Simulation summary

According to hybrid DFT (HSE06), Cr2AlB2 (Cmmm) has a density of states within about 0.4 eV of the Fermi energy of 0.406 states/eV per atom.
According to mBEEF, Ga2CuAuO4 (P-6m2, no. 187) (remark: doubtful: the cell isn't fully relaxed) has a formation enthalpy of -1.4 eV/atom.
At the optB88-vdW level, CdLi2SiSe3Te (Cm, no. 8) shows an electron effective mass m* of 0.18 mₑ.
According to optB86b-vdW, PdPtZrY (F-43m, no. 216) has a formation enthalpy of -0.9 eV/atom.